{"compound": "a-InGaZnO4 (cooling rate 3 K/ps)", "system": "In atom (neighbours O at 2.04, 2.09, 2.12, 2.17 and 2.22 Å; H at 2.45 Å; nearest metal Zn at 2.91 Å; 2.45 Å from the defect) at interstitial H (charge 0; as H on metal; nearest metals Zn at 1.7 Å, In at 2.4 Å, Ga at 2.5 Å, Ga at 2.6 Å and In at 3.0 Å)", "method": "r2SCAN", "remark": "a learned potential made the glass; this form is never the stable one in HSE06", "site-projected s spin magnetisation (PAW sphere) [electrons]": -0.004, "p-electron spin moment of the atom within its PAW sphere [electrons]": -0.005, "d contribution to the atomic spin moment inside the PAW sphere [electrons]": 0.001}
{"compound": "Ga2O3 in the amorphous phase", "system": "Ga atom (neighbours O at 1.81, 1.87 and 1.89 Å; H at 1.61 Å; nearest metal Ga at 3.16 Å; 1.61 Å from the defect) at an O vacancy holding one H (charge 0; as H on metal; the missing O was bonded to 3 Ga; nearest metals Ga at 1.8 Å, Ga at 1.9 Å, Ga at 2.1 Å, Ga at 3.1 Å and Ga at 3.3 Å)", "method": "r2SCAN", "remark": "a learned potential made the glass; this form is never the stable one in HSE06", "site-projected s spin magnetisation (PAW sphere) [electrons]": 0.042, "p-electron spin moment of the atom within its PAW sphere [electrons]": 0.050, "d contribution to the atomic spin moment inside the PAW sphere [electrons]": 0.007}